Computed values

[HSE06 (relaxed in HSE06)] F on O's site in amorphous In-Zn oxide (In:Zn = 1:3), at an O site originally bonded to Zn at 1.98 Å, Zn at 2.03 Å, Zn at 2.04 Å, In at 2.06 Å (remark: a learned potential made the glass; not checked against measurements; one site in one model): Fermi level, counted upwards from the conduction band minimum, at which the ion takes two electrons and parts into a neutral O vacancy and a distant ion (charge +1) = 0.85 eV
[r2SCAN meta-GGA] amorphous gallium zinc oxide (1:2 Ga:Zn) with one O replaced by Cl, at an O site with original bond lengths of 1.83 and 1.85 Å (Ga–O) and 1.99 Å (Zn–O) (remark: a learned potential made the glass; not checked against measurements; one site in one model; includes a lasting rearrangement of the glass): Fermi level, counted upwards from the conduction band minimum, at which the ion takes two electrons and parts into a neutral O vacancy and a distant ion (charge +1) = 0.39 eV